Task: estimate the HSE06 result for CrNb₃Te₆ [P6₃22].
Answer: computed VBM–CBM gap 0.0 eV

Q: What does HSE06 give for CaCr₂O₈Sr [I4̄m2]?
A: The computed VBM–CBM gap is 3.8 eV.

Q: What does r2SCAN give for Al₅Ir₂Y [Immm]?
A: The computed VBM–CBM gap is 0.0 eV.

Task: estimate the HSE06 result for Ba₂LuO₆Pa [Fm3̄m].
Answer: computed VBM–CBM gap 5.4 eV

Q: What does HSE06 give for Cu₂O₃Ra₂ [C2/m]?
A: The computed VBM–CBM gap is 3.1 eV.

Q: What does HSE06 give for InSn2Sb3 [I4/mmm]?
A: The computed VBM–CBM gap is 0.0 eV.

Q: What does HSE06 give for LiC4PN4F2 [Pbcm]?
A: The computed VBM–CBM gap is 7.4 eV.

Task: estimate the HSE06 result for CrO₄Zn₂ [Imma].
Answer: computed VBM–CBM gap 1.2 eV

Q: What does HSE06 give for ordered Sr₀.₅Ca₀.₅At₂ [P2/m]?
A: The computed VBM–CBM gap is 3.7 eV.

Task: estimate the HSE06 result for F₆K₂Rb₃Tl [C2/m].
Answer: computed VBM–CBM gap 5.5 eV

Task: estimate the HSE06 result for Y4W2Si3C3 [C2/c].
Answer: computed VBM–CBM gap 0.0 eV

Q: What does HSE06 give for F₅LiRbSc [C2/c]?
A: The computed VBM–CBM gap is 9.1 eV.

Task: estimate the HSE06 result for C₂₈H₂₈N₄O₂S₂ [P1̄].
Answer: computed VBM–CBM gap 3.1 eV

Q: What does HSE06 give for C₈H₉BrN₂O₄ [P1̄]?
A: The computed VBM–CBM gap is 3.1 eV.

Q: What does r²SCAN+rVV10 give for GeTe [R-3m]?
A: The computed VBM–CBM gap is 0.0 eV.
Experimentally, GeTe (R3m) has an optical gap of 0.8 eV (crystalline, approximate absorption edge, probably Burstein-shifted above the true gap).

Task: estimate the HSE06 result for C₄₈H₂₆S₂ [C2].
Answer: computed VBM–CBM gap 2.7 eV

Q: What does GW (G0W0@r²SCAN) give for Ge₄O₉Sr [P321]?
A: The computed VBM–CBM gap is 6.2 eV.

Q: What does HSE06 give for CoSc₆Te₅ [C2/m]?
A: The computed VBM–CBM gap is 0.3 eV.

Q: What does HSE06 give for KRbS₄Sb₂ [C2]?
A: The computed VBM–CBM gap is 2.3 eV.

Task: estimate the HSE06 result for LiYPd2Ge2 [P-3m1].
Answer: computed VBM–CBM gap 0.0 eV

Q: What does r2SCAN give for MnPt₂Zn [P4/mmm]?
A: The computed VBM–CBM gap is 0.0 eV.

Q: What does r2SCAN give for Sc₄Zn [I4/mmm]?
A: The computed VBM–CBM gap is 0.0 eV.

Q: What does GW (G0W0@r²SCAN) give for As₂BaMg₂O₈ [R3̄]?
A: The computed VBM–CBM gap is 7.1 eV.

Q: What does HSE06 give for LiO₄RbZn₃ [Cm]?
A: The computed VBM–CBM gap is 3.4 eV.